First-principles data

Task: estimate the r2SCAN result for an O atom (neighbours Zn at 1.98 Å (which has 4 O), In at 2.12 Å (5 O), In at 2.13 Å (5 O), In at 2.31 Å (6 O)) in amorphous In-Zn oxide (In:Zn = 1:3) (defect-free, quenched sample 2) (remark: not checked against measurements; a learned potential made the glass).
Answer: initial-state O 1s binding-energy shift (relative to its element's mean in the defect-free film) -0.36 eV

Q: What does scalar-relativistic LDA give for a pair of neutral Be and Os atoms in vacuum (lowest electronic state found, classical scattering by the repulsive part of the potential, by centre-of-mass energy) (remark: not checked against measurements)?
A: The momentum-transfer cross section (at 100 eV) is 2.30 Å², the momentum-transfer cross section (at 300 eV) is 1.32 Å², the momentum-transfer cross section (at 1000 eV) is 0.627 Å² and the momentum-transfer cross section (at 3000 eV) is 0.279 Å².

Q: What does PBE0-D3(BJ) give for gaseous AgMe?
A: The Ag-C distance (centre to ligand) is 2.091 Å, the intrinsic atomic orbital charge on the central Ag is 0.30 e and the Bader charge on the central Ag is 0.20 e.

Task: estimate the transition-state theory on r2SCAN+rVV10 result for the reaction MoCp2H2 → MoH(C5H5)2* + H* (MoCp2H2 = bis(cyclopentadienyl)dihydridomolybdenum) on bare Mo(110) surface (1.12 nm² cell, gas at 10 Pa) (remark: this method missed its lab check on sticking probabilities; a lower path may exist; the saddle may be that of another motion).
Answer: log10 of the reaction probability per collision (250 °C) 0.0

Task: estimate the RPBE on rescaled rev-vdW-DF2 geometries result for Si-terminated TaSi₂(101̄2) with one Ta atom 0.8 Å below the surface replaced by C (C relaxes off the site) (remark: the same calculation in rev-vdW-DF2 missed its lab check on pure metals; metastable, as a structure with a displaced host atom lies over 1 eV lower).
Answer: substitution energy (C taken from gaseous CH4 minus 2 H2, Ta returned to solid Ta) 5.35 eV

Task: estimate the r2SCAN result for chlorine substituting for ruthenium in cubic ruthenium monoaluminide (RuAl) (Pm3̄m, cubic) (remark: not checked against measurements).
Answer: formation energy relative to that of Cl's most stable site (extreme Ru-rich limit, where a native defect costs no energy) 0.30 eV, formation energy relative to that of Cl's most stable site (extreme Al-rich limit, where a native defect costs no energy) 0.00 eV and formation energy relative to that of Cl's most stable site (chemical potentials midway between their two extremes) 0.00 eV

Q: What does optB88-vdW//r2SCAN+rVV10 give for the reaction SiMe3Cl → SiC3H9* + Cl* (SiMe3Cl = chlorotrimethylsilane) on amorphous Al2O3 with 7.2 OH per nm² (1.11 nm² cell) (remark: not checked against measurements; one patch of a glass that a learned potential made; the slab has a lower form)?
A: The reaction energy (from the separated reactants to the adsorbed products) is -0.98 eV.

Q: What does HSE06 give for interstitial Hf in diamond cubic Si (Fd-3m) (net spin 3 μB at charge +1 and 2 μB at charge 0) (remark: the spin is unsure; such values missed their lab check)?
A: The emission width at 0 K (electron capture at charge +1) is 0.09 eV and the emission width at 0 K (hole capture at charge 0) is 0.10 eV.

Task: estimate the r2SCAN+rVV10 result for a hexagonal wurtzite AlN(0001) slab between the N-terminated (111) surfaces of two HfN electrodes shorted together (8 cation planes thick, rock-salt HfN strained to fit the film, abrupt single-domain model, at the interface that the polarization points away from) (remark: not checked against measurements).
Answer: distance from the film's outermost cations to the electrode's first plane 2.05 Å, buckling of the electrode's first plane 0.00 Å, Bader charge of the nearer half of the electrode -1.77 e/nm², mean Bader charge of the film's outermost N -1.66 e and greatest height of the film's N beyond its outermost cations 0.54 Å

Task: estimate the PBE0-D3(BJ)/SMD//B3LYP-D4 result for the aqueous cleavage of the Ge-H bond of GeH(GeH3)2-H (a cluster model of germanium) by HO2⁻ (keeping its O-O bond) (3 further explicit waters, etchant at 1 mol/L, direct path with no adduct) (remark: this method missed its lab check; the change with temperature is unreliable; ωB97M-V's barriers for Ge and SiGe are far above those from measured etch rates).
Answer: log10 of the Eyring rate per bond in s⁻¹ (80 °C, 1 mol/L of etchant) -6.1

Task: estimate the transition-state theory on optB88-vdW//r2SCAN+rVV10 (no better than guessing on published processes) result for the initial uptake of MoCl5 after the inhibitor bis(dimethylamino)dimethylsilane (100 Pa; a layer with a one-molecule gap in each cell wherever it stays) on bare Mo(110) vs. hydroxylated m-ZrO₂(1̄11), σ(μ-OH) = 4.5 nm⁻² (precursor at 10 Pa) (remark: r2SCAN+rVV10 missed its lab check on sticking probabilities; first steps on ideal surfaces, not a film's selectivity; this approach missed its lab check on selectivity; uptake on Mo(110) is rough).
Answer: log10 of the uptake rate on Mo(110) over that on ZrO2 (250 °C) 0.0

Task: estimate the harmonic transition-state theory on r2SCAN+rVV10//rev-vdW-DF2 result for the reaction Rh(acac)2* → Rh(acac)* + acac* on Rh(111) (acac: acetylacetonate) (remark: the same calculation in rev-vdW-DF2 missed its lab check on barriers; DFT didn't follow the whole path; the slab's lower magnetic state isn't used).
Answer: log10 of the forward rate constant in s⁻¹ (200 °C) 0.4, log10 of the forward rate constant in s⁻¹ (300 °C) 2.9, log10 of the forward rate constant in s⁻¹ (400 °C) 4.6 and log10 of the backward rate constant in s⁻¹ (300 °C, per site at unit coverages) 9.3

Task: estimate the HSE06 on r2SCAN geometries result for an In atom (bonded to 5 O; to 6 O without the defect; 2.47 Å from the defect) at interstitial H (charge +1; as a hydroxyl; nearest metals In at 2.5 Å, In at 2.6 Å, Zn at 2.7 Å, In at 2.8 Å and Zn at 2.8 Å) in amorphous phase of In-Ga-Zn-O with 1:1:2 cation stoichiometry (remark: such values missed their lab check, which had only other elements; a learned potential made the glass; the sign means little, as η is near 1).
Answer: quadrupole coupling C_Q of ¹¹⁵In -353 MHz

Q: What does PBE0-D3(BJ)//ωB97X-D3(BJ) give for the gas-phase dissociative electron attachment e⁻ + iPr-fmd → (CH3)2CHNCHNC(CH3)2⁻ + H (parent molecule: the neutral radical of the N,N'-diisopropylformamidinato ligand) (remark: not checked against measurements)?
A: The thermochemical threshold energy at 0 K is 1.44 eV.

Q: What does HSE06 give for substitutional Fe on the Mo site in freestanding 2H-MoSe₂ monolayer (remark: may be a broken-symmetry spin state; such sites, shapes and spins missed their lab check)?
A: The net spin moment (charge +2) is 0.0 μB, the net spin moment (charge +1) is 1 μB, the net spin moment (charge 0) is 2 μB and the net spin moment (charge -1) is 3 μB.

Task: estimate the rev-vdW-DF2 result for an ordered monolayer of the phosphonic acid C6H7O3P (R-PO(OH)2 → RPO3* + H2, R = phenyl) on bare W(110) (4.72 molecules per nm², 2 per cell) (remark: this kind of calculation missed its lab check; such tilts were far too large).
Answer: mean tilt of the tails from the surface normal 5 degrees

Q: What does transition-state theory on ωB97M-V//r2SCAN+rVV10 give for the reaction O-H* + Ru(PhEt)(Et-chd) → O-Ru(Et-chd)(PhEt·H)* (Ru(PhEt)(Et-chd) = (1-ethyl-1,4-cyclohexadiene)(ethylbenzene)ruthenium) on β-Si₃N₄(0001) surface with OH and NH densities of 6.0 and 6.0 nm⁻², respectively (1.50 nm² cell, gas at 10 Pa) (remark: r2SCAN+rVV10 missed its lab check on sticking probabilities; a lower path may exist; the product can fall back, so it assumes a further step that takes 1 s; the slab has a lower form; with estimated vibrations)?
A: The log10 of the net rate per site in s⁻¹, ignoring competing reactions (150 °C) is -14.5, the log10 of the net rate per site in s⁻¹, ignoring competing reactions (250 °C) is -14.8, the log10 of the net rate per site in s⁻¹, ignoring competing reactions (350 °C) is -15.1 and the log10 of the net rate per site in s⁻¹, ignoring competing reactions (450 °C) is -15.2.

Q: What does ωB97M-V/C-PCM//B3LYP-D4 give for the splitting of the germanium model compound Ge(GeH₃)F₂-GeH₃ at the Ge-Ge bond by the HF₂⁻ anion in water (3 further explicit waters, etchant at 1 mol/L, an alternative to the lowest path found, associative path) (remark: this method missed its lab check; rough, as a constrained structure stands in for a saddle; ωB97M-V's barriers for Ge and SiGe are far above those from measured etch rates)?
A: The Gibbs energy barrier at 25 °C (largest rise from the reactants or any minimum reached first) is 127.6 kJ/mol.

Q: What does CCSD(T)//ωB97X-D3(BJ) give for the protolysis reaction TaCl₅(g) + (CH₃)₂NNH₂(g) → Ta(CH₃N(CH₃)NH)Cl₄(g) + HCl(g) (remark: the same calculation in ωB97M-V missed its lab check on transition metals' reaction enthalpies)?
A: The reaction enthalpy at 298 K is -41.6 kJ/mol.

Q: What does HSE06 ΔSCF on r2SCAN geometries give for tin substituting for germanium next to a missing silicon atom in zinc blende SiGe (F4̄3m, cubic) (an ordered alloy, charge -2, atom: Ge with 3 Si at 2.40 to 2.44 Å and 1 Sn at 2.93 Å, 2.2 Å from the defect) (remark: such values missed their lab check; one k-point can split like atoms by about 0.3 eV)?
A: The core-level Ge 2p binding-energy shift (relative to the perfect crystal) is -1.11 eV.

Task: estimate the HSE06 result for interstitial F in 2H-MoS2 (P63/mmc).
Answer: distance from the F atom to its nearest neighbour, S (charge +1) 1.56 Å

Q: What does r2SCAN-D4//ωB97X-D3(BJ) give for dissociative electron attachment to gas-phase RuH₃ yielding H⁻ and RuH₂ (remark: not checked against measurements)?
A: The thermochemical threshold energy at 0 K is 1.95 eV.

Q: What does ωB97M-V/SMD//B3LYP-D4 give for the splitting of SiHF₂-H at the Si-H bond by F⁻ under aqueous conditions (3 further explicit waters, etchant at 1 mol/L, associative path) (remark: this method missed its lab check)?
A: The Gibbs energy barrier at 25 °C (largest rise from the reactants or any minimum reached first) is 94.6 kJ/mol, the log10 of the Eyring rate per bond in s⁻¹ (25 °C, 1 mol/L of etchant) is -3.8 and the log10 of the second-order Eyring rate constant per bond in L mol⁻¹ s⁻¹ (25 °C, dilute limit) is -0.4.

Q: What does r2SCAN+rVV10 give for MoCl5 adsorbed on a full inhibitor layer of acetic acid (bound by AcOH → C2H3O2* + ½ H2; 7.2 per nm²), less one molecule per cell, on bare Pt(111) surface (1.67 nm² cell) (remark: the adsorbed precursor is ionized, so this holds only at about one per cell)?
A: The shortest distance from the molecule's Cl to an inhibitor's H is 2.61 Å, the height of the precursor's Mo above the undisturbed layer's top heavy atom is 3.0 Å and the net Bader charge of the adsorbed molecule is -0.74 e.

Q: What does HSE06 on r2SCAN geometries give for a Ga atom (bonded to 5 O; 2.97 Å from the defect) at interstitial H (charge -1; as a hydroxyl; nearest metals Zn at 2.3 Å, Zn at 2.4 Å, Ga at 3.0 Å, In at 3.0 Å and Zn at 3.0 Å) in amorphous InGaZnO4 of low density (5.53 g/cm³) (remark: such values missed their lab check; a learned potential made the glass; metals trap two of the electrons, and in HSE06 such forms are almost never as stable as charge +1; includes a lasting rearrangement of the glass)?
A: The quadrupole coupling C_Q of ⁷¹Ga is -18.5 MHz.

Task: estimate the r2SCAN result for a Zn atom (bonded to 4 O at 1.94 to 2.06 Å) in amorphous phase of In-Ga-Zn-O with 3:1:2 cation stoichiometry (defect-free, quenched sample 7) (remark: such values missed their lab check; a learned potential made the glass).
Answer: quadrupole coupling C_Q of ⁶⁷Zn 14.6 MHz and field-gradient asymmetry η 0.61

Task: estimate the HISS result for a regular Si-O bond near the interface of amorphous SiO2 on amorphous InGaZnO4 (model 2) (2.1 Å into the amorphous SiO2 from interface 1, total charge 0, reaction: Si-O + a free H atom → Si• + H-O) (remark: one path at one site in one model; an end point may not be fully relaxed; a higher saddle may be missing; more than one step, with one saddle converged; not checked against measurements).
Answer: energy of the transition state relative to the neutral site alone and a free H atom 1.12 eV

Q: What does CCSD(T)//PBE0-D3(BJ) give for the gas-phase reaction InMe2(NHiPr) → InMe2(NH2) + propene (remark: not checked against measurements)?
A: The activation enthalpy at 298 K (one step) is 271.4 kJ/mol.

Q: What does scalar-relativistic LDA give for a pair of neutral Kr and Lu atoms in vacuum (lowest electronic state found, relative to the separate atoms) (remark: not checked against measurements)?
A: The interaction energy (2.4 Å apart) is 0.892 eV, the interaction energy (2.6 Å apart) is 0.365 eV, the interaction energy (2.8 Å apart) is 0.114 eV, the interaction energy (3 Å apart) is -0.005 eV, the interaction energy (3.25 Å apart) is -0.070 eV and the interaction energy (3.5 Å apart) is -0.090 eV.

Task: estimate the PBEsol + Boltzmann transport with a constant mean free path result for orthorhombic copper disulphide (CuS₂) (Pnnm, orthorhombic) (r2SCAN structure, axes c < a < b) (remark: not checked against measurements).
Answer: transverse orbital magnetoresistance Δρ/ρ (averaged over three axes, with field times mean free path at 100 T nm) 0.33 %, transverse orbital magnetoresistance Δρ/ρ (averaged over three axes, with field times mean free path at 1000 T nm) 12 %, longitudinal orbital magnetoresistance Δρ/ρ (averaged over three axes, with field times mean free path at 100 T nm) 0.19 % and longitudinal orbital magnetoresistance Δρ/ρ (averaged over three axes, with field times mean free path at 1000 T nm) 6.7 %

Task: estimate the rev-vdW-DF2 result for MoO₂Cl₂ adsorbed on the clean Ir(111) surface (coverage 0.98 per nm², intact) (remark: partly dissociated, with a bond stretched by over 18%; at best metastable, as a reacted form is lower in r2SCAN+rVV10).
Answer: shortest bond from adsorbate Mo to surface Ir 2.48 Å

Task: estimate the r2SCAN result for interstitial H in a stack of amorphous HfO2 between Ti3AlC(001) electrodes (4.0 Å inside the electrode from interface 1, 7.2×10¹³ per cm²) (remark: one site in one model).
Answer: length of the H atom's shortest bond, to Ti 1.96 Å and Bader charge of the H atom -0.91 e